DFT results

formula; symmetry; method; bulk modulus K [GPa]
ZrTiMo2C4; C2/m; SevenNet-l3i5 (machine-learned potential); 261